Crystal; Space group; Method; Calculated band gap [eV]
ThW6S8; R-3; HSE06; 1.3